compound & symmetry & functional & Fermi-level band narrowing in r2SCAN-based single-shot GW [%] & occupied quasiparticle bandwidth from one-shot GW on r2SCAN [eV] & Z(E_F) from r2SCAN-based G0W0 \\
\hline
Nb2CaBaO6 & R32, rhombohedral & G₀W₀@r2SCAN & 7 & 0.98 & 0.63 \\